| Crystal | System | Theory | Mean d_F-Cu to the surface prior to the kick [Å] | q_Bader of the kicked F (before the kick) [e] | pre-recoil average Bader net charge of the copper atoms bonded to it [e] |
|---|---|---|---|---|---|
| clean Cu(111) surface after addition of 9.1 F/nm² | recoil ejection of F from the surface, outermost F atom with 3 F-Cu bonds to the surface, recoil along the outward surface normal, 0.66 nm² cell, 0 K | r2SCAN meta-GGA | 2.06 | -0.67 | 0.33 |